Task: estimate the r2SCAN result for Mn₂RuAl (space group F-43m).
Answer: d ln μ/d ln V of the magnetic moment μ 0.65 and bulk modulus of elasticity 146 GPa

Task: estimate the r²SCAN+rVV10 result for La₂CoS (space group Cmcm).
Answer: d ln μ/d ln V of the magnetic moment μ 0.94 and bulk modulus of elasticity 57.9 GPa

Task: estimate the r2SCAN result for V4Mo3Mn (space group P4/mmm).
Answer: d ln μ/d ln V of the magnetic moment μ 3.14 and bulk modulus of elasticity 179 GPa

Task: estimate the r2SCAN result for Ti3P-type La₃Ge (space group P4₂/n).
Answer: d ln μ/d ln V of the magnetic moment μ 1.76 and bulk modulus of elasticity 41.8 GPa

Q: What does r2SCAN give for Co₂ZnGa₂ (space group P4/mbm)?
A: The d ln μ/d ln V of the magnetic moment μ is 1.39 and the bulk modulus of elasticity is 143 GPa.

Task: estimate the r2SCAN result for SrCa₂Ni (space group C2/m).
Answer: d ln μ/d ln V of the magnetic moment μ 1.40 and bulk modulus of elasticity 20.2 GPa

Task: estimate the r2SCAN result for FeNi₄Ir₂ (space group C2/m).
Answer: d ln μ/d ln V of the magnetic moment μ 1.25 and bulk modulus of elasticity 234 GPa

Q: What does r2SCAN give for MgCo₃B₂ (space group P6₄22)?
A: The d ln μ/d ln V of the magnetic moment μ is 2.72 and the bulk modulus of elasticity is 196 GPa.